| formula | symmetry | system | theory | remark | result |
|---|---|---|---|---|---|
| HfTa2Nb3C6 | P3m1 | neutral Ta vacancy (site 2 of 2), 48-atom cell | TM | - | density of states within about 0.4 eV of the Fermi level 0.305 states/eV per atom |
| La2Ni4Sb2CN | C2/m | - | BEEF-vdW | - | volume 17.1 Å³ per atom |
| Cs4RhO4 | C2/m | - | PBEsol | without LO-TO splitting | highest zone-center phonon frequency 635 cm⁻¹ |
| MgPd7Sb2As2 | C2/m | - | HSE06 | - | calculated band gap 0.00 eV |
| KNa2ScBr6 | R3 | - | HSE06 | - | calculated widest gap near the Fermi level 4.851 eV; calculated gap between filled and empty levels 4.851 eV |
| ZrPd7As2 | I4/mmm | (100) facet, d_slab = 8.1 Å | PBEsol | - | calculated band gap 0.00 eV |
| CrAlSe3 | Cmc21 | 2D sheet, 1 layer thick | r²SCAN | - | electron affinity 5.06 eV |
| WMo3Ru4 | P-6m2 | - | vdW-DF3-opt1 | doubtful: it includes the strain energy of another functional's geometry | formation energy 0.07 eV per atom |
| Sr4CaO5 | I4/m | (001) facet, d_slab = 7.6 Å | PBEsol | - | surface energy 0.59 J/m² |
| Zr3Co2Cu | P4/mmm | - | r²SCAN | - | formation energy -0.16 eV per atom |
| CaZn2GaAl | Imm2 | (100) facet, d_slab = 12.2 Å | optB86b-vdW | - | work function 4.08 eV |
| LaZn2In | Pmma | (001) facet, d_slab = 23.0 Å | r2SCAN+SOC | - | calculated band gap 0.00 eV |
| Ba4AgIn | P4/mmm | - | r²SCAN | - | formation energy -0.28 eV per atom |
| Ba2SrMgO | P4/mmm | neutral missing O atom, 30 atoms per supercell, pure elements as reference | PBEsol | - | formation energy 5.66 eV |
| Nb2V3Fe | R-3m | Zn substituting for Fe, 1 in 4 | PBEsol | - | substitution energy 0.89 eV |
| Na4BeAlSi4O12Cl | I-4 | neutral missing Si atom, supercell of 46 atoms | r2SCAN+D3(BJ) | - | net spin moment of the cell 4 μB; largest spin moment on one atom 0.927 μB |
| Cr2Fe | Fmmm | - | r²SCAN | - | lattice constant a 2.860 Å; lattice constant b 3.944 Å; lattice constant c 12.07 Å; density 7.795 g/cm³ |
| Mg15BiTe16 | I-43m | - | r²SCAN | - | lattice constant a 13.02 Å |
| MnHfAs2 | P-3m1 | P-on-As substitution (next to 6 Hf), doped with 25% phosphorus | PBEsol | - | lattice constant a 3.637 Å; lattice constant c 11.74 Å; mean distance from the doped site to its 6 nearest neighbours 2.542 Å; change in volume per atom -3.797 % |
| Na4LiRuO4 | C2 | - | r²SCAN | doubtful | hole mass (harmonic mean over directions) 2.421 m_e |
| SnGe5 | P63mc | Bi-on-Ge substitution (site 4 of 5), substituted fraction x = 1/40 | r2SCAN+rVV10 | doubtful | net spin moment of the cell 0.000 μB; largest spin moment on one atom 0.000 μB |
| B11 TiAu | - | - | LDA | - | density of states within about 0.4 eV of the Fermi level 0.581 states/eV per atom |
| MnP-type ZrTe | Pnma | (110) facet, d_slab = 10.0 Å | r2SCAN+D3(BJ)-ATM+SOC | - | density of states within about 0.2 eV of the Fermi level 0.676 states/eV per atom |
| YHBrI | P63mc | sheet, 1 layer | HSE06+BSE | - | binding energy of the lowest direct exciton 1.083 eV; energy of the lowest bright exciton 3.363 eV |
| PbBiO2F | P21/m | (100) facet, d_slab = 12.3 Å | MS-B86bl | doubtful: it includes the strain energy of another functional's geometry | surface energy 0.21 J/m² |
| Au5CuSn6 | P-31m | (10-10) facet, d_slab = 19.3 Å | r²SCAN | - | surface energy 0.69 J/m² |
| LaAuZn2In | I-4m2 | - | r²SCAN | - | density of states within about 0.4 eV of the Fermi level 0.590 states/eV per atom |
| Cs2NaInH6 | Fm-3m | - | PBE0 | - | calculated widest gap near the Fermi level 2.894 eV; calculated gap between filled and empty levels 2.894 eV |
| Sn2GeS3Se3 | P3m1 | neutral Sn self-interstitial, supercell of 36 atoms | r2SCAN+D3(BJ)-ATM+SOC | - | calculated gap between filled and empty levels 0.000 eV |
| MnAl | P4/mmm | (101) facet, d_slab = 12.8 Å | HSE06 | doubtful | work function 4.68 eV |
| CdHgSSe | Pmn21 | (100) facet, d_slab = 4.2 Å | r²SCAN | - | ionization potential 6.00 eV |
| Cd2SeTe | Pmc21 | As-on-Se substitution, substituted fraction x = 1/8 | r2SCAN+D3(BJ)-ATM | doubtful | net spin moment of the cell 0.305 μB; largest spin moment on one atom 0.078 μB |